r²SCAN on HSE06 geometries run on hexagonal gallium mononitride, lithium-sulfur pair (Li_{Ga}–S_{N}), charge 0, spin 1/2, about Cs symmetry, nucleus: Ga with 4 N at 1.94 to 1.96 Å, 3.51 Å from the atom with the most spin, mean of 2 alike (remark: the isotropic part lacks core polarization; in a test radical the isotropic part was over 25% off the all-electron value) finished: Fermi contact term for ⁶⁹Ga = -7.11 MHz, dipolar hyperfine coupling T(⁶⁹Ga) (A∥ = A_iso + 2T) = 0.38 MHz
HSE06 run on beta-gallium sesquioxide (space group C2/m), lithium-vacancy pair (Li_{Ga}–V_{O}), charge +1, spin 1/2, on the Ga site with 4 O at a mean 1.84 Å and the O site with 3 Ga at a mean 1.91 Å, about C1 symmetry, nucleus: Ga with 6 O at 1.92 to 2.07 Å, 2.03 Å from the atom with the most spin (remark: the isotropic part lacks core polarization) finished: Fermi contact term for ⁶⁹Ga = -50.3 MHz, dipolar hyperfine coupling T(⁶⁹Ga) (A∥ = A_iso + 2T) = -0.41 MHz